Task: estimate the r2SCAN result for an O atom (neighbours Ga at 1.84 Å (which has 4 O), Ga at 1.88 Å (3 O), Ga at 1.94 Å (4 O); 2.72 Å from the defect) at an O vacancy (charge +1; the missing O was bonded to 2 In and 1 Ga; nearest metals Ga at 1.8 Å, In at 2.3 Å, In at 2.6 Å, Zn at 2.7 Å and Ga at 3.1 Å) in amorphous InGaZnO4 of low density (4.75 g/cm³) (remark: not checked against measurements; a learned potential made the glass; this form is never the stable one in HSE06).
Answer: ¹⁷O a_iso -61.4 MHz, ¹⁷O hyperfine tensor eigenvalue closest to zero -50.2 MHz, principal ¹⁷O hyperfine coupling constant of intermediate magnitude -50.7 MHz and largest-magnitude ¹⁷O A-tensor principal component -83.4 MHz

Task: estimate the HSE06 on r²SCAN geometries result for an O atom (neighbours Zn at 1.91 Å (which has 4 O), Zn at 1.92 Å (3 O), In at 2.07 Å (5 O); 2.58 Å from the defect) at interstitial H (charge 0; as H on metal; nearest metals Zn at 1.7 Å, Zn at 1.8 Å, Ga at 2.9 Å, In at 3.0 Å and Zn at 3.1 Å) in a-In–Ga–Zn–O with cation ratio In:Ga:Zn = 5:1:6 (remark: a learned potential made the glass; the structure isn't a minimum in HSE06; this form is never the stable one in HSE06).
Answer: ¹⁷O a_iso -15.4 MHz, ¹⁷O hyperfine tensor eigenvalue closest to zero 8.1 MHz, principal ¹⁷O hyperfine coupling constant of intermediate magnitude 8.2 MHz and largest-magnitude ¹⁷O A-tensor principal component -62.6 MHz

Task: estimate the r2SCAN result for an O atom (neighbours Ga at 1.85 Å (which has 4 O), Ga at 1.86 Å (5 O), Ga at 1.96 Å (4 O); 2.92 Å from the defect) at an O vacancy (charge +1; the missing O was bonded to 2 Ga and 1 Zn; nearest metals Ga at 1.8 Å, Ga at 1.9 Å, Zn at 2.6 Å, Ga at 3.5 Å and Ga at 3.8 Å) in amorphous Ga-Zn oxide (Ga:Zn = 1:1) (remark: not checked against measurements; a learned potential made the glass; this form is never the stable one in HSE06).
Answer: ¹⁷O a_iso -32.3 MHz, ¹⁷O hyperfine tensor eigenvalue closest to zero -22.1 MHz, principal ¹⁷O hyperfine coupling constant of intermediate magnitude -22.1 MHz and largest-magnitude ¹⁷O A-tensor principal component -52.7 MHz

Task: estimate the HSE06 on r²SCAN geometries result for an O atom (neighbours Zn at 1.97 Å (which has 4 O), Zn at 1.98 Å (4 O), Zn at 1.99 Å (5 O), Zn at 2.06 Å (4 O); 2.74 Å from the defect) at an O vacancy (charge +1; the missing O was bonded to 1 Ga and 2 Zn; nearest metals Zn at 1.4 Å, Ga at 1.8 Å, Zn at 3.0 Å, Zn at 3.3 Å and Ga at 3.4 Å) in amorphous ternary oxide containing gallium and zinc in a mole ratio of 1 to 2 (remark: not checked against measurements; a learned potential made the glass; this form is never the stable one in HSE06).
Answer: ¹⁷O a_iso -38.4 MHz, ¹⁷O hyperfine tensor eigenvalue closest to zero -28.6 MHz, principal ¹⁷O hyperfine coupling constant of intermediate magnitude -28.9 MHz and largest-magnitude ¹⁷O A-tensor principal component -57.8 MHz